With HSE06 (relaxed in HSE06), we obtain for an intact O₂ molecule in the interstitial space of amorphous In–Ga–Zn oxide (In/Ga/Zn = 4/2/3) (averaged over sites adjacent to voids, EF at the CBM, relative to O₂ gas) (remark: a learned potential made the glass; not checked against measurements, and a related check on crystals missed; without dispersion) an energy required to form the defect in charge state -1 of 0.56 eV, an energy required to form the defect in charge state -2 of 0.24 eV and an energy required to form the defect in charge state 0 of 1.34 eV.

With rev-vdW-DF2, we obtain for CH₃C(CH)NCCH₃ surface species on a CoSi₂(111) slab with silicon termination (remark: this method missed its lab check) a formation energy (gas-phase references: CH₄, NH₃, H₂) of 4.83 eV.

With r²SCAN+rVV10//rev-vdW-DF2, we obtain for PH2 adsorbed on Si-terminated Mo5Si3(110) (remark: the same calculation in rev-vdW-DF2 missed its lab check) a formation energy referenced to gas-phase PH₃ and H₂ of -1.94 eV.

Calculations on hydrogen interstitial defect in amorphous In-Ga-Zn oxide of metal composition In:Ga:Zn = 2:1:2 (mean over 8 sites with 1 In + 1 Zn around the site, Fermi level at the conduction band minimum, against ½H2) with hybrid DFT (HSE06) (remark: a learned potential made the glass; not checked against measurements) yield a formation energy E_f of the -1 charge state (-1 state restricted to the hydride) of 0.96 eV.

Calculations on CH3C(CH2)(CH3)N adsorbed on Si-terminated tetragonal MoSi2(112) precovered with 7.3 N per nm² (1.24 nm² cell) with optB88-vdW//rev-vdW-DF2 (remark: the same calculation in rev-vdW-DF2 missed its lab check on clean surfaces; the surface itself rearranges; the layer rearranges into a higher form than its reference, and a lower one may exist; the layer has a lower arrangement that the search missed; may include a further rebuilding of the surface) yield a formation energy (gas-phase references: CH₄, NH₃, H₂) of 1.51 eV and a shift in adsorption energy vs. the clean surface (positive if weaker) of -0.20 eV.

Calculations on BBB adsorbed on Si-terminated NiSi2(111) with RPBE//rev-vdW-DF2 (remark: the same calculation in rev-vdW-DF2 missed its lab check; the surface itself rearranges) yield a formation energy referenced to gas-phase BH₃ and H₂ of 0.00 eV.

With RPBE//rev-vdW-DF2, we obtain for N(CH3)2 adsorbed on Si-terminated Mo3Si(110) (remark: the same calculation in rev-vdW-DF2 missed its lab check) a formation energy (gas-phase references: CH₄, NH₃, H₂) of 2.16 eV.

Calculations on cyclo[CCH2CH2CHCHCH2CH2CH] adsorbed on Ir(111) precovered with 3.9 O per nm² (supercell area of 1.03 nm²) with r²SCAN+rVV10//rev-vdW-DF2 (remark: the same calculation in rev-vdW-DF2 missed its lab check on clean surfaces) yield a formation energy referenced to gas-phase CH₄ and H₂ of 7.07 eV and a shift in adsorption energy vs. the clean surface (positive if weaker) of 0.25 eV.

Calculations on chlorine substituting for oxygen in amorphous InGaZnO₄ with a low density of 4.75 g/cm³ (O site with d(O–Ga) = 1.82 Å and d(O–In) = 2.06, 2.11 Å in the defect-free cell, εF at CBM, μ = ½E(Cl₂) and ½E(O₂)) with HISS (remark: a learned potential made the glass; not checked against measurements; one site in one model; the ion has left its site, so it's more like an interstitial near a neutral vacancy) yield an energy required to form the defect in charge state -1 of 2.08 eV.

Calculations on interstitial O in amorphous In-Ga-Zn oxide (In:Ga:Zn = 2:1:1) (at a site where it rests at charge 0 as a peroxide ion, with O bonded to In at 2.25 Å, In at 2.27 Å, In at 2.28 Å, and O bonded to In at 2.15 Å, In at 2.59 Å, Fermi level at the conduction band minimum, against ½O2) with DFT (r2SCAN) (remark: a learned potential made the glass; not checked against measurements, and a related check on crystals missed; one site in one model) yield an energy required to form the defect in charge state 0 of 0.81 eV and an energy required to form the defect in charge state -2 of -1.32 eV.

With RPBE//rev-vdW-DF2, we obtain for Ta(CH₃NCH₂) adsorbed on the N-terminated (101̄1) surface of ε-TaN (remark: the same calculation in rev-vdW-DF2 missed its lab check) an energy of formation from Ta(s), CH₄(g), NH₃(g) and H₂(g) of 2.13 eV.

With rev-vdW-DF2, we obtain for SiClF2 adsorbed on Ni/Si-terminated NiSi(111) (remark: this method missed its lab check) a formation energy ΔEf with respect to gaseous HF, SiH₄, HCl and H₂ of -4.28 eV.

With HSE06 (relaxed in HSE06), we obtain for F occupying the oxygen site in amorphous 3:1:1 In-Ga-Zn oxide (O site originally coordinated by two Zn (1.91, 1.94 Å) and one In (2.10 Å), Fermi level at the CBM, referenced to ½F₂ and ½O₂) (remark: a learned potential made the glass; not checked against measurements; one site in one model; may include the glass's own relaxation) an energy required to form the defect in charge state +1 of -1.30 eV.

Calculations on an interstitial N2 molecule in amorphous In-Ga-Zn oxide (In:Ga:Zn = 2:2:1) (mean over sites beside voids, Fermi level at the conduction band minimum, against N2 gas) with DFT (r2SCAN) (remark: a learned potential made the glass; not checked against measurements; without dispersion) yield an energy required to form the defect in charge state 0 of 0.84 eV.

Calculations on interstitial H near the interface of amorphous Al2O3 on amorphous SiO2 (0.3 Å into the amorphous SiO2 from interface 2, bonded to 1 O at charge +1, bonded to 1 Al at charge -1, Fermi level at the VBM of amorphous Al2O3, against H2 molecules) with HISS (remark: one site in one model; not checked against measurements) yield a formation energy of the +1 charge state of -3.98 eV and a formation energy of the -1 charge state of 5.36 eV.

Calculations on N on O's site in amorphous In-Ga-Zn oxide (In:Ga:Zn = 2:1:3) (at an O site originally bonded to Ga at 1.86 Å, Zn at 1.99 Å, Zn at 2.07 Å, In at 2.24 Å, Fermi level at the conduction band minimum, against ½N2 and ½O2) with DD-PBE0 (remark: a learned potential made the glass; not checked against measurements, and a related check on crystals missed; a single hole may be bound too weakly; one site in one model) yield an energy required to form the defect in charge state 0 of 4.89 eV.

With DD-PBE0, we obtain for substitutional N on the O site in amorphous Ga-Zn-O (Ga:Zn = 1:5) (O site originally coordinated by two Zn (1.88, 1.90 Å) and one Ga (1.98 Å), Fermi level at the CBM, referenced to ½N₂ and ½O₂) (remark: a learned potential made the glass; not checked against measurements, and a related check on crystals missed; one site in one model; includes a lasting rearrangement of the glass) an energy required to form the defect in charge state +1 of 5.59 eV and an energy required to form the defect in charge state -1 of 3.51 eV.

With HISS, we obtain for interstitial C near the interface of SiO2 on 4H-SiC(1-100) (0.2 Å into the 4H-SiC from interface 1, bonded to 1 C + 1 O at charge +2, bonded to 1 C + 1 O + 1 Si at charge -4, Fermi level at the VBM of 4H-SiC, against graphite) (remark: one site in one model; includes a wider rearrangement of the stack; its depth differs with its charge; not checked against measurements) a formation energy of the +2 charge state of -0.55 eV, a formation energy of the -1 charge state of 4.34 eV and a formation energy of the -2 charge state of 8.27 eV.

Calculations on Ti(N(CH3)2)3Cp adsorbed on Si/Ti-terminated C54-TiSi2(131) (axes a < b < c) with optB88-vdW//rev-vdW-DF2 (remark: the same calculation in rev-vdW-DF2 missed its lab check; some starts fell apart, so it may be short-lived) yield a formation energy referenced to the free CpTi(N(CH₃)₂)3 molecule of -2.15 eV and an energy of formation from Ti(s), CH₄(g), NH₃(g) and H₂(g) of 6.90 eV.

Calculations on Mo/N-terminated β-Mo₂N(001) with adsorbed CH₃CHC with RPBE//rev-vdW-DF2 (remark: the same calculation in rev-vdW-DF2 missed its lab check) yield a formation energy referenced to gas-phase CH₄ and H₂ of 2.80 eV.

With r²SCAN+rVV10//rev-vdW-DF2, we obtain for adsorbed CHNH on the Si-terminated (011) facet of PtSi (axes chosen so that b < a < c) (remark: the same calculation in rev-vdW-DF2 missed its lab check) a formation energy (gas-phase references: CH₄, NH₃, H₂) of 1.48 eV.

With hybrid DFT (HSE06), we obtain for a peroxide-type STH defect (q = +2) in a-InGaZnO (In/Ga/Zn = 10/1/1) (in a few-Å radius around an O site at the VB edge (original nearest neighbors Zn 1.87 Å, In 2.05 Å, In 2.32 Å), EF at the CB edge, perfect film as reference) (remark: a learned potential made the glass; not checked against measurements, and a related check on crystals missed; one site in one model) an energy required to form the defect in charge state +2 of 2.20 eV.

Calculations on Ti(HBr)NBr(ads) on TiN(100) with N/Ti termination with r²SCAN+rVV10//rev-vdW-DF2 (remark: the same calculation in rev-vdW-DF2 missed its lab check) yield an energy of formation from Ti(s), HBr(g), NH₃(g) and H₂(g) of -2.68 eV.

With optB88-vdW//rev-vdW-DF2, we obtain for CCCCC adsorbed on Al/Ni-terminated NiAl(110) (remark: the same calculation in rev-vdW-DF2 missed its lab check) a formation energy referenced to gas-phase CH₄ and H₂ of 9.70 eV.

Calculations on a single water molecule incorporated molecularly or as two hydroxyl groups in amorphous indium gallium zinc oxide (In:Ga:Zn = 1:3:2) (at a site beside a void where it rests at charge 0 as two hydroxyls, with O bonded to Ga at 1.94 Å, In at 2.32 Å, and O bonded to Ga at 1.89 Å, In at 2.17 Å, Fermi level at the conduction band minimum, against water vapour) with hybrid DFT (HSE06) (remark: a learned potential made the glass; not checked against measurements, and a related check on crystals missed; without dispersion; one site in one model) yield an energy required to form the defect in charge state 0 of -0.44 eV.

Calculations on CNC(CH2)NC adsorbed on Co(0001) with rev-vdW-DF2 (remark: this method missed its lab check) yield a formation energy (gas-phase references: CH₄, NH₃, H₂) of 6.32 eV.

Calculations on Rh(CH₃C(O)CHC(CH₂)O)(C₂H₄)₂(ads) on Rh(211) with r²SCAN+rVV10//rev-vdW-DF2 (remark: the same calculation in rev-vdW-DF2 missed its lab check; the slab's lower magnetic state isn't used) yield an energy of formation from Rh(s), CH₄(g), H₂O(g) and H₂(g) of 6.92 eV.

Calculations on HfNCl₃(ads) on HfN(100) with Hf/N termination with rev-vdW-DF2 (remark: this method missed its lab check) yield an energy of formation from Hf(s), HCl(g), NH₃(g) and H₂(g) of -8.29 eV.

With HSE06 (relaxed in HSE06), we obtain for F on O's site in amorphous In-Zn oxide (In:Zn = 1:5) (at an O site originally bonded to Zn at 2.02 Å, Zn at 2.04 Å, Zn at 2.05 Å, In at 2.30 Å, Fermi level at the conduction band minimum, against ½F2 and ½O2) (remark: a learned potential made the glass; not checked against measurements; one site in one model; the ion has left its site, so it's more like an interstitial near a neutral vacancy) an energy required to form the defect in charge state -1 of 0.37 eV.

With optB88-vdW//rev-vdW-DF2, we obtain for Cu(cyclo[CCH2CH2CHCHCH2CH2CH]) adsorbed on Al-terminated θ-CuAl2(001) (remark: the same calculation in rev-vdW-DF2 missed its lab check; the surface itself rearranges) an E_f [reference phases: Cu(s), CH₄(g), H₂(g)] of 7.45 eV.

With optB88-vdW//rev-vdW-DF2, we obtain for CCO on the (111) surface of molybdenum (remark: the same calculation in rev-vdW-DF2 missed its lab check) a formation energy (gas-phase references: CH₄, H₂O, H₂) of 1.38 eV.

With HSE06 (relaxed in HSE06), we obtain for substitutional N on the O site in amorphous In-Ga-O (In:Ga = 1:5) (O site originally coordinated by two Ga (1.82, 1.85 Å) and one In (2.13 Å), Fermi level at the CBM, referenced to ½N₂ and ½O₂) (remark: a learned potential made the glass; not checked against measurements, and a related check on crystals missed; one site in one model) an energy required to form the defect in charge state +1 of 6.26 eV, an energy required to form the defect in charge state 0 of 4.68 eV and an energy required to form the defect in charge state -1 of 3.58 eV.